First-principles data

* MgZrGa2 (space group P4/mmm, No. 123): HSE06 (remark: doubtful: it includes the strain energy of another functional's geometry) E_f -0.49 eV atom⁻¹
* La3Zn (space group P4/mmm, No. 123): r2SCAN+D4 E_f -0.16 eV atom⁻¹
* RbCdYBr3Cl3 (space group P1): r²SCAN E_f -2.03 eV atom⁻¹
* LaCu2Ga2 (space group I4/mmm, No. 139): PET-OMat-S (machine-learned potential) E_f -0.44 eV atom⁻¹
* TiSiC2 (space group P63mc, No. 186): AM05 (remark: doubtful: it includes the strain energy of another functional's geometry) E_f -0.07 eV atom⁻¹
* Nb2TaVC2 (space group Cm, No. 8): GGA-PBEsol E_f -0.54 eV atom⁻¹
* ordered Ba2Zn0.5Cd0.5As2 (space group Cm, No. 8): GGA-PBEsol E_f -0.95 eV atom⁻¹
* Y2Sc2AlN5 (space group R3m): r2SCAN+rVV10 (remark: doubtful: it includes the strain energy of another functional's geometry) E_f -1.92 eV atom⁻¹
* Ti6PdAu (space group Pm-3): HSE06 (remark: doubtful: it includes the strain energy of another functional's geometry) E_f -0.35 eV atom⁻¹
* Cs6OSe2 (space group P-3m1, No. 164): r²SCAN E_f -1.23 eV atom⁻¹
* Rb2LiIrBr6 (space group P-3m1, No. 164): LDA E_f -1.44 eV atom⁻¹
* MoB3 (space group R-3m, No. 166): HSE06 (remark: doubtful: it includes the strain energy of another functional's geometry) E_f -0.34 eV atom⁻¹